DFT results

Hg2GeSiP4 in I-4
functional: LDA
elastic Debye temperature: 320.1 K

Na2MgZrSe4 in P2/m
functional: PBEsol
elastic Debye temperature: 286.8 K

rhombohedral V₈Ga₄B₃C in R3m
functional: SevenNet-l3i5 (machine-learned potential)
elastic Debye temperature: 385.7 K

tetragonal NbV₃Ir₄ in I4/mmm
functional: PET-OMAD-S (machine-learned potential)
elastic Debye temperature: 374.8 K

Pb3Se2S in Cmcm
functional: SOGGA
elastic Debye temperature: 186.4 K

orthorhombic ScCu₂AlGa₂ in Cccm
functional: PET-OMat-S (machine-learned potential)
elastic Debye temperature: 404.0 K

tetragonal V₂MoPd in P4/mmm
functional: PBEsol
elastic Debye temperature: 394.6 K

monoclinic HfTi₃Mo₂C₄N₂ in C2
functional: MACE-MPA-0 (machine-learned potential)
elastic Debye temperature: 674.6 K

monoclinic Ir₂Cu₂S₃O₃ in Cm
functional: SevenNet-l3i5 (machine-learned potential)
elastic Debye temperature: 211.6 K

orthorhombic dicobalt carbide in Pnnm
functional: PBEsol
elastic Debye temperature: 616.4 K

monoclinic tantala in C2/m
functional: r2SCAN
remark: doubtful: it relaxed to a cell whose proportions differ from the given one's by over 8%
elastic Debye temperature: 268.5 K

Ba2Sr2Se3Te in I4/mmm
functional: PET-OMAD-S (machine-learned potential)
elastic Debye temperature: 214.5 K